| Crystal | Symmetry | Method | Volume [Å³/atom] |
|---|---|---|---|
| ScTi2N3 | Immm | PBE | 10.1 |
| Y2TaSbO8 | P2 | MACE-MPA-0+D3(BJ) (machine-learned potential) | 12.6 |
| WAlN2 | P3m1 | PBEsol | 11.0 |
| W2Mo | I4/mmm | PBE | 16.1 |